DFT results

Q: What does transition-state theory on HSE06-D3(BJ)//r2SCAN+rVV10 give for the reaction Mo(cht)(CO)3 → Mo(cht)(CO)2* + CO (Mo(cht)(CO)3 = tricarbonyl(cycloheptatriene)molybdenum) at a full inhibitor layer of acetylacetone (enol) (bound by Hacac + NH2* → C5H7O2* + NH3; 3.4 per nm²), less one molecule per cell, on a-Si3N4 with 4.3 NH2/nm² and 4.3 NH/nm² (1.16 nm² cell, gas at 10 Pa) (remark: not checked against measurements; from a constrained structure, not a true saddle; its edge-sharing tetrahedra may be unusually reactive; one patch of a glass that a learned potential made; the slab has a lower form; with estimated vibrations)?
A: The log10[k(250 °C)/s⁻¹] for the adsorbed precursor state reacting is -17.4.

Q: What does transition-state theory on optB88-vdW//r2SCAN+rVV10 give for the reaction [CHO2]* + Ru(tmm)(CO)3 → [CHO2]Ru(tmm)(CO)2* + CO (Ru(tmm)(CO)3 = tricarbonyl(trimethylenemethane)ruthenium) at a full inhibitor layer of HCOOH (bound by HCOOH + OH* → CHO2* + H2O; 1.4 per nm²), less one molecule per cell, on methylated amorphous SiO2 (a model of SiOCH), with 2.8 Si-CH3 and 1.4 OH per nm² (1.45 nm² cell, gas at 10 Pa) (remark: not checked against measurements; from a constrained structure, not a true saddle; one patch of a glass that a learned potential made; the slab may have a lower form; with estimated vibrations)?
A: The log10[k(250 °C)/s⁻¹] for the adsorbed precursor state reacting is -4.4.

Q: What does transition-state theory on rev-vdW-DF2//r2SCAN+rVV10 give for the reaction Hf(NMe2)4 → Hf(NMe2)3* + NMe2* (Hf(NMe2)4 = tetrakis(dimethylamido)hafnium) at a full inhibitor layer of 1,3-dimethylimidazol-2-ylidene (bound by IMe → C5H7N2* + ½ H2; 3.8 per nm²), less one molecule per cell, on bare ruthenium(0001) (1.57 nm² cell, gas at 10 Pa) (remark: not checked against measurements; from a constrained structure, not a true saddle; with estimated vibrations)?
A: The log10[k(250 °C)/s⁻¹] for the adsorbed precursor state reacting is -42.5.

Q: What does transition-state theory on optB88-vdW//r2SCAN+rVV10 give for the reaction MoCl5 → MoCl4* + Cl* at a full inhibitor layer of butanal (bound by butanal → C4H7O* + ½ H2; 5.6 per nm²) on clean TiN(100) (1.78 nm² cell, gas at 10 Pa) (remark: not checked against measurements; each molecule is taken to wait as the bound ion; from a constrained structure, not a true saddle; the adsorbed precursor is ionized, so this holds only at about one per cell; the inhibitors move aside, over an unknown barrier; the top may be a constrained point on the way into the layer; with estimated vibrations)?
A: The log10[k(400 °C)/s⁻¹] for the adsorbed precursor state reacting is 6.0.

Q: What does transition-state theory on optB88-vdW//r2SCAN+rVV10 give for the reaction Hf(OiPr)4 → Hf(OiPr)3* + OiPr* (Hf(OiPr)4 = tetraisopropoxohafnium) at a full inhibitor layer of acetic acid (bound by AcOH → C2H3O2* + ½ H2; 7.4 per nm²) on bare W(110) (1.48 nm² cell, gas at 10 Pa) (remark: not checked against measurements; from a constrained structure, not a true saddle; with estimated vibrations)?
A: The log10[k(250 °C)/s⁻¹] for the adsorbed precursor state reacting is -74.1.

Task: estimate the transition-state theory on HSE06-D3(BJ)//r2SCAN+rVV10 result for the reaction O-H* + Hf(NMe2)4 → O-Hf(NMe2)3* + HNMe2 (Hf(NMe2)4 = tetrakis(dimethylamido)hafnium) at a full inhibitor layer of hexanethiol (bound by HexSH + OH* → C6H13S* + H2O; 4.2 per nm²) on amorphous HfO2 surface with an OH density of 6.7 nm⁻² (1.19 nm² cell, gas at 10 Pa) (remark: not checked against measurements; a higher saddle may lie on the way; from a constrained structure, not a true saddle; one patch of a glass that a learned potential made; the top may be a constrained point on the way into the layer; with estimated vibrations).
Answer: log10[k(250 °C)/s⁻¹] for the adsorbed precursor state reacting -19.0

Task: estimate the transition-state theory on optB88-vdW//r2SCAN+rVV10 result for the reaction MoO2Cl2 → MoO2Cl* + Cl* at a full inhibitor layer of butanal (bound by butanal → C4H7O* + ½ H2; 5.9 per nm²), less one molecule per cell, on bare Mo(110) (1.54 nm² cell, gas at 10 Pa) (remark: not checked against measurements; from a constrained structure, not a true saddle; the adsorbed precursor is ionized, so this holds only at about one per cell; the top may be a constrained point on the way into the layer; with estimated vibrations).
Answer: log10[k(400 °C)/s⁻¹] for the adsorbed precursor state reacting 11.5

Task: estimate the transition-state theory on HSE06-D3(BJ)//r2SCAN+rVV10 result for the reaction [C5H7O2]* + WCl5 → Cl* + [C5H7O2]WCl4* at a full inhibitor layer of acetylacetone (enol) (bound by Hacac + OH* → C5H7O2* + H2O; 3.6 per nm²), less one molecule per cell, on amorphous Al2O3 surface with an OH density of 7.2 nm⁻² (1.11 nm² cell, gas at 10 Pa) (remark: not checked against measurements; a surface atom is drawn up, over an unknown barrier; from a constrained structure, not a true saddle; one patch of a glass that a learned potential made; the slab has a lower form; with estimated vibrations).
Answer: log10[k(400 °C)/s⁻¹] for the adsorbed precursor state reacting 10.4

Task: estimate the transition-state theory on ωB97M-V//r2SCAN+rVV10 result for the reaction O-H* + MoO2Cl2 → O-MoO2Cl* + HCl at a full inhibitor layer of (dimethylamino)trimethylsilane (bound by SiMe3(NMe2) + H* → SiC3H9* + C2H7N; 3.0 per nm²) on hydroxylated monoclinic ZrO2(-111) with 4.5 bridging OH nm⁻² (1.33 nm² cell, gas at 10 Pa) (remark: not checked against measurements; from a constrained structure, not a true saddle; the top may be a constrained point on the way into the layer; with estimated vibrations).
Answer: log10[k(400 °C)/s⁻¹] for the adsorbed precursor state reacting 3.0

Task: estimate the transition-state theory on ωB97M-V//r2SCAN+rVV10 result for the reaction N-H* + HfCp(OMe)3 → N-Hf(OMe)3* + CpH (HfCp(OMe)3 = (cyclopentadienyl)trimethoxohafnium) on AlN(0001) with 3/4 ML NH2 and 1/4 ML NH3 on the top-layer Al atoms (1.00 nm² cell, gas at 10 Pa) (remark: r2SCAN+rVV10 missed its lab check on sticking probabilities; a lower path may exist; the polar slab has an unscreened field; with estimated vibrations).
Answer: log10[k(250 °C)/s⁻¹] for the adsorbed precursor state reacting -7.8

Q: What does transition-state theory on HSE06-D3(BJ)//r2SCAN+rVV10 give for the reaction MoCl5 → MoCl4* + Cl* at a full inhibitor layer of butylphosphonic acid (bound by BuPO3H2 + OH* → PC4H10O3* + H2O; 3.4 per nm²), less one molecule per cell, on amorphous TiO2 surface with an OH density of 4.1 nm⁻² (1.46 nm² cell, gas at 10 Pa) (remark: not checked against measurements; from a constrained structure, not a true saddle; one patch of a glass that a learned potential made; the reference layer relaxed to a lower form; with estimated vibrations)?
A: The log10[k(400 °C)/s⁻¹] for the adsorbed precursor state reacting is 4.2.